DFT results

Compound  Space group  Case  Functional  Remark  Result
Al2SbAs  P4/mmm  +2.4% uniaxial deformation along [110]  WC  doubtful  strain energy 4.582 meV per atom
Sn4SSe3  R-3m  -  DFT-r2SCAN  -  softest optical mode frequency at q = 0 (negative if unstable) -58.41 cm^-1
ScRu2GeP  I4mm  on the lattice of LaRu2GeP  DFT-HSE06  without LO-TO splitting  highest-frequency Γ mode without LO–TO splitting 345 cm^-1
Sr2SnSe3  P-3m1  -  DFT-PBEsol  without LO-TO splitting  highest-frequency Γ mode without LO–TO splitting 179 cm^-1